Computed values

A Ta–Lu defect pair (Ta(Hf)–Lu(Hf)) in monoclinic hafnium oxide (charge +1, spin 1/2, about C1 symmetry, nucleus: O with 3 Hf at 2.03 to 2.16 Å, 2.74 Å from the atom with the most spin) was studied in DD-PBE0 on HSE06 geometries, where its isotropic hyperfine parameter a for ¹⁷O equals -9.92 MHz, its A_dip(¹⁷O) (A∥ = A_iso + 2A_dip) equals -11.4 MHz, its e²qQ/h for ¹⁷O equals -1.38 MHz and its integrated spin magnetization in the atom's Voronoi volume equals 0.066 electrons.
A vacancy–Y defect pair (V(O)–Y(Ge)) in α-quartz germanium dioxide (charge 0, spin 1/2, about C1 symmetry, nucleus: O with 2 Ge at 1.76 to 1.78 Å, 2.57 Å from the atom with the most spin) was studied in DD-PBE0 on HSE06 geometries (remark: this charge is never the stable one), where its isotropic hyperfine parameter a for ¹⁷O equals -104 MHz, its A_dip(¹⁷O) (A∥ = A_iso + 2A_dip) equals -10.3 MHz, its e²qQ/h for ¹⁷O equals -6.94 MHz and its integrated spin magnetization in the atom's Voronoi volume equals 0.085 electrons.